Calculated properties

r2SCAN+rVV10 run on wurtzite GaN co-doped with Mg (16.7% of cation sites) and Hf (16.7% of cation sites), (0001) layer biaxially strained by 0%, one quasi-random Ga32Mg8Hf8N48 structure, one polar domain (remark: not checked against measurements) finished: piezoelectric modulus e33 = 1.66 C/m², piezoelectric modulus e31 = -0.51 C/m², piezoelectric modulus e15 = -0.28 C/m², effective piezoelectric stress coefficient e31,f of a clamped film = -1.25 C/m²